Computed values

| compound | space group | theory | longitudinal acoustic velocity (polycrystalline average) [km s⁻¹] | shear sound speed (polycrystalline) [km s⁻¹] | Debye temperature (elastic) [K] |
|---|---|---|---|---|---|
| TaAlCu4 | No. 216 | EAM (force field) | 4.343 | 2.295 | 320.3 |
| MgTiPtCu | No. 216 | PET-OMat-S (machine-learned potential) | 4.524 | 2.182 | 293.9 |
| aluminum monoxycarbide (Al2CO) | No. 166 | GGA-PBEsol | 10.34 | 6.118 | 937.7 |
| BaSr2CaSe2S2 | No. 10 | GGA-PBEsol | 4.598 | 2.674 | 288.9 |
| La6Al2NO | No. 225 | PET-OMAD-S (machine-learned potential) | 4.109 | 2.135 | 241.5 |
| ZrHf2C2 | No. 71 | GGA-PBEsol | 5.704 | 3.417 | 457.9 |
| La3YO | Pm-3m | MACE-MPA-0 (machine-learned potential) | 3.933 | 2.244 | 244.8 |
| Pt4ZnGa3Ge4 | No. 215 | MACE-MPA-0 (machine-learned potential) | 3.439 | 1.315 | 169.3 |